Compound & Space group & System & Functional & Remark & Result \\
\hline
Cr2Al9 & P21/c & - & r2SCAN & - & calculated band-gap energy 0.00 eV \\
La$_2$Fe$_2$O$_3$S$_2$ & I4/mmm, tetragonal & -1.2% strain applied along the [110] axis & r2SCAN & - & mean ε$_{trans}$ 0.415 % \\
tetragonal SrHfO$_3$ & I4/mcm, tetragonal & +1.5% strain applied along the [110] axis & r2SCAN & - & ΔE vs. the undeformed cell 2.493 meV/atom; tension-positive uniaxial stress 4.074 GPa \\
NiPtPdCu & F$\bar{4}$3m, cubic & - & HSE06 & without LO-TO splitting & highest phonon wavenumber at q = 0 (without LO–TO splitting) 221 cm^-1 \\
Fe7Pt2Pd5 & P4/mmm & - & LDA & - & mean density of states in a window of roughly ±0.4 eV centred on E$_F$ 0.859 states/eV per atom; DOS spin polarization near E$_F$ -45.60 %; max. atomic spin moment m$_s$ 2.792 μB \\
C$_2$H$_{10}$BN & P2$_1$/c, monoclinic & - & LDA & doubtful & hole effective mass m$_h$* harmonically averaged over directions 2.493 mₑ \\
Au$_3$Ga & R3, rhombohedral & - & optB88-vdW & doubtful: it includes the strain energy of another functional's geometry & formation energy from the elements -0.01 eV/atom \\
VOBr$_3$ & Aem2, orthorhombic & - & r2SCAN & doubtful & average electron effective mass 3.19 mₑ \\